Computed values

Ti (#194), freestanding (10-11) thin film (t = 0.67 nm), 6-atomic-layer slab, Ti termination on both sides, each cut 0.37 Å above the adjacent layer, 300 K, current ∥ [11-2-3]
functional: r2SCAN
remark: not checked against measurements; magnetic here, unlike the bulk, perhaps spuriously; functionals differ widely on its moments; very sensitive to the Fermi level
ballistic conductance per width: 2.05 G₀/nm
ballistic conductance per cross-sectional area: 0.238 ×10¹⁵ S/m²
ratio to the bulk's ballistic conductance per area: 0.356
ratio to the bulk's conductivity (at the same constant relaxation time): 0.163
share of the ballistic conductance in the better-conducting spin channel: 50 %

Al3Os2 (#139), freestanding (101) thin film (t = 3.09 nm), atomic layers: 51, termination: Al on both faces, as-cut spacing to next Al layer: 0.59 Å, temperature: 300 K, transport direction: [010]
functional: RPBE on rescaled r2SCAN geometries
remark: not checked against measurements; functionals differ widely on its moments
ballistic conductance per width (Fermi level shifted by -0.2 eV): 27.6 G₀/nm
ballistic conductance per width (Fermi level shifted by -0.1 eV): 22.6 G₀/nm
ballistic conductance per width (Fermi level shifted by +0.1 eV): 19.5 G₀/nm
ballistic conductance per width (Fermi level shifted by +0.2 eV): 16.7 G₀/nm

AsNb (#109), freestanding (112) thin film (t = 1.13 nm), 10 atomic planes, asymmetric terminations, Nb-terminated upper surface with an ordered array of 3.2 N adatoms per nm², 300 K, current parallel to [1-10]
functional: PBEsol on rescaled r2SCAN geometries
remark: not checked against measurements; functionals differ widely on its moments
ballistic conductance per width: 1.80 G₀/nm
ballistic conductance per cross-sectional area: 0.124 ×10¹⁵ S/m²
ratio to the bulk's ballistic conductance per area: 2.02
ratio to the bulk's conductivity (at the same constant relaxation time): 0.532
ratio to the clean film's ballistic conductance (along the same crystal direction): 0.506

AlSc (#221), freestanding (110) thin film (t = 0.48 nm), 2 atomic layers thick, [1-10] transport direction, T = 300 K
functional: r2SCAN
remark: not checked against measurements
ballistic conductance per width (Fermi level shifted by -0.2 eV): 3.67 G₀/nm
ballistic conductance per width (Fermi level shifted by -0.1 eV): 4.25 G₀/nm
ballistic conductance per width (Fermi level shifted by +0.1 eV): 4.57 G₀/nm
ballistic conductance per width (Fermi level shifted by +0.2 eV): 3.80 G₀/nm

TiSi2 (Cmcm), free-standing 1.14 nm thick (110) film, 20 atomic layers, both faces Si-terminated and cut 0.40 Å above the next Si layer, 300 K, current along [001]
functional: r2SCAN
remark: not checked against measurements
ballistic conductance per width: 4.11 G₀/nm
ballistic conductance per cross-sectional area: 0.280 ×10¹⁵ S/m²
ratio to the bulk's ballistic conductance per area: 0.747
ratio to the bulk's conductivity (at the same constant relaxation time): 0.377

HfSi2 (#63), freestanding (110) thin film (t = 0.47 nm), atomic layers: 8, termination: Si on both faces, as-cut spacing to next Si layer: 0.38 Å, temperature: 300 K, transport direction: [1-10]
functional: r2SCAN
remark: not checked against measurements
ballistic conductance per width (Fermi level shifted by -0.2 eV): 2.23 G₀/nm
ballistic conductance per width (Fermi level shifted by -0.1 eV): 2.08 G₀/nm
ballistic conductance per width (Fermi level shifted by +0.1 eV): 2.09 G₀/nm
ballistic conductance per width (Fermi level shifted by +0.2 eV): 2.36 G₀/nm

PdSi (#62), freestanding (100) thin film (t = 1.68 nm), [001] transport at 300 K, 24 atomic layers, two Si-terminated surfaces with an as-cut outer Si–Pd interlayer distance of 0.97 Å
functional: PBEsol + non-self-consistent spin-orbit coupling on rescaled r2SCAN geometries
remark: not checked against measurements
ballistic conductance per width: 7.74 G₀/nm
ballistic conductance per cross-sectional area: 0.360 ×10¹⁵ S/m²
ratio to the bulk's ballistic conductance per area: 0.779
ratio to the bulk's conductivity (at the same constant relaxation time): 0.438

Si2Zr (#63), freestanding (010) thin film (t = 3.96 nm), [100] transport at 300 K, 26 atomic layers, two Si-terminated surfaces with an as-cut outer Si–Zr interlayer distance of 2.14 Å
functional: RPBE on rescaled r2SCAN geometries
remark: not checked against measurements
ballistic conductance per width: 17.4 G₀/nm
ballistic conductance per cross-sectional area: 0.338 ×10¹⁵ S/m²
ratio to the bulk's ballistic conductance per area: 0.992
ratio to the bulk's conductivity (at the same constant relaxation time): 0.835

Al3Ir (#194), freestanding (0001) thin film (t = 0.39 nm), 3 atomic planes, both surfaces ending in Al 1.32 Å above the adjacent Al/Ir plane as cut, [11-20] transport direction, at 300 K
functional: r2SCAN
remark: not checked against measurements; magnetic here, unlike the bulk, perhaps spuriously; another spin state competes
ballistic conductance per width (Fermi level shifted by -0.2 eV): 2.33 G₀/nm
ballistic conductance per width (Fermi level shifted by -0.1 eV): 2.89 G₀/nm
ballistic conductance per width (Fermi level shifted by +0.1 eV): 2.63 G₀/nm
ballistic conductance per width (Fermi level shifted by +0.2 eV): 2.53 G₀/nm

NW2 (#141), freestanding (100) thin film (t = 0.43 nm), 2 atomic layers thick, [001] transport direction, T = 300 K
functional: r2SCAN
remark: not checked against measurements
ballistic conductance per width (Fermi level shifted by -0.2 eV): 5.49 G₀/nm
ballistic conductance per width (Fermi level shifted by -0.1 eV): 5.55 G₀/nm
ballistic conductance per width (Fermi level shifted by +0.1 eV): 4.43 G₀/nm
ballistic conductance per width (Fermi level shifted by +0.2 eV): 3.21 G₀/nm

Ru (P63/mmc), free-standing 2.99 nm thick (0001) film, 14 atomic layers, with 7.9 H atoms/nm² adsorbed in an ordered layer on the top face, 300 K, current along [11-20]
functional: r2SCAN
remark: not checked against measurements
ballistic conductance per width: 53.9 G₀/nm
ballistic conductance per cross-sectional area: 1.40 ×10¹⁵ S/m²
ratio to the bulk's ballistic conductance per area: 0.960
ratio to the bulk's conductivity (at the same constant relaxation time): 0.791
ratio to the clean film's ballistic conductance (along the same crystal direction): 0.930

NbP (#109), freestanding (100) thin film (t = 0.67 nm), slab of 4 atomic layers, ordered F adlayer (2.6 atoms/nm²) on the top surface, 300 K, transport along [010]
functional: RPBE on rescaled r2SCAN geometries
remark: not checked against measurements
ballistic conductance per width: 3.12 G₀/nm
ballistic conductance per cross-sectional area: 0.359 ×10¹⁵ S/m²
ratio to the bulk's ballistic conductance per area: 5.79
ratio to the bulk's conductivity (at the same constant relaxation time): 3.07
ratio to the clean film's ballistic conductance (along the same crystal direction): 0.763

Ni (#225), freestanding (100) thin film (t = 1.73 nm), 10 atomic layers thick, [001] transport direction, T = 300 K
functional: RPBE on rescaled PBEsol geometries
remark: not checked against measurements; a lower magnetic state may have been missed
ballistic conductance per width: 34.8 G₀/nm
ballistic conductance per cross-sectional area: 1.52 ×10¹⁵ S/m²
ratio to the bulk's ballistic conductance per area: 0.860
ratio to the bulk's conductivity (at the same constant relaxation time): 0.837
share of the ballistic conductance in the majority spin channel: 31 %

OsSi (Pm-3m), free-standing 3.09 nm thick (100) film, 21 atomic layers, both faces Si-terminated, 300 K, current along [011]
functional: PBEsol on rescaled r2SCAN geometries
remark: not checked against measurements; functionals differ widely on its moments
ballistic conductance per width: 19.8 G₀/nm
ballistic conductance per cross-sectional area: 0.497 ×10¹⁵ S/m²
ratio to the bulk's ballistic conductance per area: 1.06
ratio to the bulk's conductivity (at the same constant relaxation time): 0.721

Al3Zr (I4/mmm), free-standing 1.27 nm thick (110) film, D023 structure, 9 atomic layers, both faces Al-terminated, 300 K, current along [1-10]
functional: PBEsol + non-self-consistent spin-orbit coupling on rescaled r2SCAN geometries
remark: not checked against measurements
ballistic conductance per width: 3.96 G₀/nm
ballistic conductance per cross-sectional area: 0.242 ×10¹⁵ S/m²
ratio to the bulk's ballistic conductance per area: 0.556
ratio to the bulk's conductivity (at the same constant relaxation time): 0.309

Mo3Al (Pm-3n), free-standing 1.18 nm thick (100) film, 9 atomic layers, both faces Al/Mo-terminated, 300 K, current along the less conductive in-plane <100> axis
functional: RPBE on rescaled r2SCAN geometries
remark: not checked against measurements
ballistic conductance per width (Fermi level shifted by -0.2 eV): 9.70 G₀/nm
ballistic conductance per width (Fermi level shifted by -0.1 eV): 9.47 G₀/nm
ballistic conductance per width (Fermi level shifted by +0.1 eV): 8.18 G₀/nm
ballistic conductance per width (Fermi level shifted by +0.2 eV): 8.83 G₀/nm

Al3Ru2 (#139), freestanding (001) thin film (t = 0.71 nm), [010] transport at 300 K, 5 atomic layers, two Al-terminated surfaces with an as-cut outer Al–Ru interlayer distance of 1.26 Å
functional: PBEsol + non-self-consistent spin-orbit coupling on rescaled r2SCAN geometries
remark: not checked against measurements
ballistic conductance per width (Fermi level shifted by -0.2 eV): 5.61 G₀/nm
ballistic conductance per width (Fermi level shifted by -0.1 eV): 4.90 G₀/nm
ballistic conductance per width (Fermi level shifted by +0.1 eV): 4.34 G₀/nm
ballistic conductance per width (Fermi level shifted by +0.2 eV): 4.12 G₀/nm